compound	space group	system	theory	calculated E_gap [eV]
aluminium niobate	P21	(100) surface plane, 4.9 Å film	HSE06	4.5
Nb2Mo2S3Se2Te3	Pm	-	rev-vdW-DF2	0.0
ZnMgK2F6	Fm-3m	-	GW (G0W0 from PBE)	9.8
boron phosphide	-	(110)-oriented film, about 8 Å thick, with As for the outermost P	LDA	0.3